First-principles data

crystal & method & remark & hole barrier [eV] \\
\hline
film of Au3Ti on HfO2 & r2SCAN with HSE06 band edges & a learned potential made the glass; doubtful & 3.89 \\